First-principles data

compound & symmetry & case & functional & calculated smallest valence-to-conduction band gap at the same k-point [eV] \\
\hline
Cd$_2$Zn$_3$S$_3$Se$_2$ & R3m & +1.5% uniaxial strain along [0001] & mBJ & 2.615 \\